DFT results

crystal; symmetry; method; remark; ω_max(Γ) [cm-1]
InPtSi; F-43m; SG4; without LO-TO splitting; 196